{"compound": "silicon", "system": "pair made of the O interstitial and a lattice vacancy, μ_tot(q = +1) = 1 μB, μ_tot(q = 0) = 0 μB", "method": "HISS", "remark": "a lower electronic state was found; such values missed their lab check", "Franck–Condon relaxation energy in charge state 0 after a vertical transition from charge state +1 [eV]": 0.36}
{"compound": "β-silicon nitride", "system": "native Si interstitial, total magnetic moment 1 μB for q = +3 and 0 μB for q = +2, metastable configuration at q = +2", "method": "DD-r²SCAN", "remark": "such values missed their lab check", "Franck–Condon relaxation energy in charge state +3 after a vertical transition from charge state +2 [eV]": 1.18, "mean number of phonons emitted (Huang–Rhys factor) on relaxing in charge state +3 from the charge +2 geometry": 19, "energy of the effective phonon mode at charge +3, 1D configuration coordinate for the +3/+2 transition [meV]": 55, "Franck–Condon relaxation energy in charge state +2 after a vertical transition from charge state +3 [eV]": 1.29, "mean number of phonons emitted (Huang–Rhys factor) on relaxing in charge state +2 from the charge +3 geometry": 25, "energy of the effective phonon mode at charge +2, 1D configuration coordinate for the +3/+2 transition [meV]": 46}
{"compound": "monoclinic hafnia", "space_group": "#14", "system": "Re-for-Hf substitution, μ_tot(q = 0) = 3 μB, μ_tot(q = -1) = 2 μB", "method": "HISS", "remark": "such values missed their lab check", "Franck–Condon relaxation energy in charge state 0 after a vertical transition from charge state -1 [eV]": 0.93, "mean number of phonons emitted (Huang–Rhys factor) on relaxing in charge state 0 from the charge -1 geometry": 16, "energy of the effective phonon mode at charge 0, 1D configuration coordinate for the 0/-1 transition [meV]": 50, "Franck–Condon relaxation energy in charge state -1 after a vertical transition from charge state 0 [eV]": 0.90, "mean number of phonons emitted (Huang–Rhys factor) on relaxing in charge state -1 from the charge 0 geometry": 16, "energy of the effective phonon mode at charge -1, 1D configuration coordinate for the 0/-1 transition [meV]": 48}
{"compound": "4H-silicon carbide", "system": "Se-for-C substitution, h configuration on the C sublattice, M(q = +2) = 0 μ_B, M(q = +1) = 1 μ_B", "method": "r2SCAN", "remark": "such values missed their lab check", "Franck–Condon relaxation energy in charge state +2 after a vertical transition from charge state +1 [eV]": 0.62, "mean number of phonons emitted (Huang–Rhys factor) on relaxing in charge state +2 from the charge +1 geometry": 12, "energy of the effective phonon mode at charge +2, 1D configuration coordinate for the +2/+1 transition [meV]": 48, "energy of the effective phonon mode at charge +1, 1D configuration coordinate for the +2/+1 transition [meV]": 39, "emission bandwidth at 0 K for hole capture by a center of charge +1 [eV]": 0.47}
{"compound": "α-quartz silica", "system": "pair made of the H interstitial and a Mg-for-Si substitution, μ_tot(q = 0) = 1 μB, μ_tot(q = -1) = 0 μB", "method": "HISS", "remark": "such values missed their lab check", "Franck–Condon relaxation energy in charge state 0 after a vertical transition from charge state -1 [eV]": 1.39, "Franck–Condon relaxation energy in charge state -1 after a vertical transition from charge state 0 [eV]": 1.88}